First-principles data

Formula  Symmetry  Case  Functional  Remark  Work function [eV]
(110) Pt2PdCu3 surface  P4/mmm, No. 123  film 3.9 angstroms in thickness  r2SCAN  -  5.20
(100) MoAl4 surface  I4/m, No. 87  film 16.4 angstroms in thickness  PBEsol  -  4.56
Sc6NiGa5  Cmmm  (010) surface, 13.9 Å film  BEEF-vdW  doubtful: the result may have an error that comes from the set-up or the analysis  3.97
(010) Au4CuGa surface  Cmmm, No. 65  film 5.4 angstroms in thickness  vdW-DF-C09  doubtful: the k-mesh, or the interpolation on it, may be too coarse  4.75